{"formula": "TiC8", "sg": "P6/mmm", "xc": "DFT (r2SCAN)", "crystallographic density Dx [g cm⁻³]": 2.97, "energy relative to the most stable decomposition products [meV per atom]": 343, "atomisation energy per atom [eV/atom]": 7.16, "DOS(EF) [per eV per atom]": 0.18}
{"formula": "Al5Sc3O12", "sg": "Ia-3d, #230", "xc": "DFT (r2SCAN)", "4-phonon to total scattering rate ratio for heat-carrying modes (phonon BTE, r2SCAN, 300 K) [%]": 5.0, "ratio of lattice thermal conductivity to coefficient of linear thermal expansion at 300 K (r2SCAN) [MW/m]": 0.62}